At the HSE level, technetium at an interstitial site in c-elemental silicon (charge 0, spin 1/2, about D2d symmetry, nucleus: Si with 4 Si at 2.33 to 2.39 Å and 1 Tc at 2.45 Å, 2.45 Å from the atom with the most spin, mean of 4 alike) (remark: sensitive to the k-mesh) shows a net spin on the atom (in its Voronoi cell) of 0.070 electrons, a net s spin on the atom (in its PAW sphere) of 0.001 electrons and a net p spin on the atom (in its PAW sphere) of 0.026 electrons.